anatase-phase TiO2 with antimony substituting for 4 of the titanium atoms and 1 titanium vacancy in 12 formula units, lowest-energy configuration found, zero stress, space group P1
functional: r2SCAN+rVV10
remark: not checked against measurements
effective number of nearest neighbors around Sb: 5.9
max. Sb displacement from ideal site: 0.10 angstrom
max. O displacement from ideal site: 0.30 angstrom